Crystal & Space group & Case & Theory & Remark & Result \\
\hline
trigonal InBN$_2$ & P3m1 & - & r²SCANh & - & calculated E$_g$ (direct) 1.859 eV \\
rhombohedral ZrSi$_3$C$_2$Ge$_2$ & R3m & at 16 GPa & GFN1-xTB (tight binding) & - & average volume per atom 14.6 Å³ per atom \\
orthorhombic GePN$_3$ & Amm2 & - & DFT (PBE) & doubtful & average high-frequency dielectric constant 4.906; zero-frequency electronic refractive index (directional average) 2.215 \\
tetragonal vanadium iron nitride VFe$_3$N & P4/mmm & -0.5% biaxial strain in the (110) plane & DFT (PBEsol) & doubtful & out-of-plane strain ε$_⊥$ for the (110) orientation 0.281 % \\